Interstitial Nb in NbS3-I in P-1 was studied in the study of a defect in HSE06 (with r2SCAN+rVV10's lattice and size correction), where its HSE06 donor charge transition level below the conduction band minimum equals 0.60 eV, its EA − E_VBM of the defect (HSE06) equals 0.54 eV and its HSE06 depth of the defect's deepest level from the nearer band edge equals 0.54 eV. Within the study of a defect in HSE06 (with r2SCAN's lattice and size correction), Ca-site Y in CaGa2O4 in Pna2_1, No. 33 is found to have a HSE06 donor charge transition level below the conduction band minimum of 0.06 eV, an EA − E_VBM of the defect (HSE06) of 4.88 eV and a HSE06 depth of the defect's deepest level from the nearer band edge of 0.06 eV. Li at an interstitial site in O5V2 in Pnma, No. 62 was studied in the study of a defect in HSE06 (with r2SCAN+rVV10's lattice and size correction), where its HSE06 donor charge transition level below the conduction band minimum equals 0.83 eV and its HSE06 depth of the defect's deepest level from the nearer band edge equals 0.83 eV. Within a hydrogen-like model (on r2SCAN's band mass), P-site Se in In2P4SnZn in I-42m, No. 121 (remark: a hydrogen-like estimate) is found to have a HSE06 donor charge transition level below the conduction band minimum of 0.01 eV and a HSE06 depth of the defect's deepest level from the nearer band edge of 0.01 eV. Within a hydrogen-like model (on r2SCAN's band mass), O-site F in Cd2OTe in I-42d, No. 122 (remark: a hydrogen-like estimate) is found to have a HSE06 donor charge transition level below the conduction band minimum of 0.00 eV and a HSE06 depth of the defect's deepest level from the nearer band edge of 0.00 eV. Ga-site As in GaInN2 in I-42d, No. 122 was studied in a hydrogen-like model (on r2SCAN's band mass) (remark: a hydrogen-like estimate), where its HSE06 donor charge transition level below the conduction band minimum equals 0.01 eV and its HSE06 depth of the defect's deepest level from the nearer band edge equals 0.04 eV.